Computed values

Co2NiCu intermetallic (No. 156), (11-20) surface, 6.2 Å thick film; HSE06; computed bandgap energy 0.00 eV
La3Co (Pnma), (001) surface, 13.0 Å film; SevenNet-0 (machine-learned potential); γ_surf 0.57 J m⁻²
Hf3Cu2Al7 intermetallic (No. 166); r2SCAN+SOC; density of electronic states g(E) within roughly 0.4 eV on either side of the Fermi level 0.328 states/eV per atom
wolframite-type ScTaO4, Ge replacing Sc (Ge_Sc), site fraction 1/4; PBEsol; energy of substitution 6.72 eV
nickel tin antimonide (NiSnSb2) (No. 156); PBEsol; density of electronic states g(E) within roughly 0.2 eV on either side of the Fermi level 0.529 states/eV per atom; Fermi-surface average of v_F 5.912 10⁵ m/s
Sc4IrZn3 intermetallic (No. 123), W replacing Sc (W_Sc), site fraction 1/16; HISS; density of electronic states g(E) within roughly 0.4 eV on either side of the Fermi level 0.381 states/eV per atom
Ag5Pd3Al intermetallic (No. 44); PBEsol; volume 15.6 Å^3/atom
Re1 S2 Se2 W1, two-dimensional crystal; LDA (remark: doubtful: it includes the strain energy of another functional's geometry); mixing enthalpy ΔH_mix with respect to WReS4 and WReSe4 in the same 2D structure -7.510 meV/atom
S1 Sb2 Sc3 (No. 164); SevenNet-l3i5 (machine-learned potential); incompressibility 76 GPa
delta-Al3Ni2 (P-3m1), Ga substituting for Ni, 1 in 12; PBEsol; density of electronic states g(E) within roughly 0.4 eV on either side of the Fermi level 0.244 states/eV per atom
Co2GaSn3 intermetallic (No. 42); r²SCAN; volume 17.0 Å^3/atom
Y5IrRhO12 (C2); r²SCAN (remark: doubtful); volume 13.2 Å^3/atom
titanium copper gallium nitride (Ti4CuGaN2) (No. 187), (11-20) surface, 7.4 Å thick film; r²SCAN; γ_surf 2.14 J m⁻²
Ag2CdSiS4 (I-42m), (100) surface, 11.0 Å film; LDA; ionization potential (IP) 6.22 eV
Hf2GeN (P63/mmc), C substituting for N, 1 in 8; r²SCAN; lattice parameter a 3.242 Å; c-axis lattice parameter 13.40 Å; average distance from the dopant site to its 6 nearest neighbors 2.255 Å; atomic volume change ΔΩ/Ω_0 0.489 %
ZrNi2Ga, (110) film, about 8 Å thick, with In for the outermost Ga; HSE03; computed bandgap energy 0.00 eV
B1 Cs1 H4(110) surface (No. 216), 12.8 Å thick film; rev-vdW-DF2; γ_surf 0.24 J m⁻²
wolframite-type MgMoO4 (P2/c), Sc substituting for Mo, 1 in 4; PBEsol; total spin moment per cell 3 Bohr magnetons; largest single-site spin moment (m_max) 0.627 Bohr magnetons
As1 N1 Ni2 Sb1 Sr2 (No. 1); MACE-MPA-0 (machine-learned potential); volume 20.5 Å^3/atom
Y3Cu3Al2In intermetallic (No. 38); r²SCAN; volume 19.7 Å^3/atom
CaO2 (C2/c), (010) surface, 5.3 Å film; TM (remark: doubtful: it includes the strain energy of another functional's geometry); γ_surf 1.54 J m⁻²
BaPt4Al4 intermetallic (No. 87); PET-MAD-S 1.6 (machine-learned potential); lowest zone-center optical phonon frequency (negative if imaginary) 36.02 cm-1
hexagonal ZnSe; RS-DDH; computed largest energy gap near the Fermi level 2.429 eV; computed highest occupied to lowest unoccupied eigenvalue gap 2.429 eV; vs measured: band gap 2.8 eV (wurtzite, 300 K, direct)
Cr1 F1 O4 Y1 (No. 12), S replacing O (S_O) (site 1 of 3), site fraction 1/16; PBEsol+DMFT; maximum dynamically screened moment of a d shell in the paramagnetic state 0.041 Bohr magnetons; maximum equal-time d-shell moment 1.722 Bohr magnetons
ordered Hf0.5Zr0.5Ge(010) surface (No. 26), 16.0 Å thick film; v2-sregTM; density of electronic states g(E) within roughly 0.2 eV on either side of the Fermi level 0.625 states/eV per atom
cesium ruthenium oxide (Cs4RuO4) (No. 12); HSE06; formation energy -1.17 eV atom⁻¹
ZrTiSn (P-62m), (10-10) surface, 12.9 Å film; PBEsol; density of electronic states g(E) within roughly 0.2 eV on either side of the Fermi level 1.074 states/eV per atom
InGaAl3Sb5 (Imm2), (010) surface, 6.6 Å film; PBEsol; γ_surf 0.60 J m⁻²
ordered In0.25Ga0.75Te0.25Se0.75 (No. 1), S replacing Se (S_Se) (site 6 of 6), site fraction 1/12; rVV10; lattice parameter a 3.992 Å; unit-cell edge length b 6.887 Å; c-axis lattice parameter 16.84 Å; average distance from the dopant site to its 3 nearest neighbors 2.564 Å; atomic volume change ΔΩ/Ω_0 -0.637 %
lanthanum yttrium oxide (LaYO4) (No. 8), (010) surface, 4.0 Å thick film; r²SCAN; ionization potential (IP) 4.68 eV
rhodium aluminum germanide (Rh2Al2Ge) (No. 12); PBEsol; computed bandgap energy 0.00 eV
ordered InP0.6Sb0.4(100) surface (No. 5), 19.4 Å thick film; LDA (remark: doubtful: it includes the strain energy of another functional's geometry); γ_surf 0.86 J m⁻²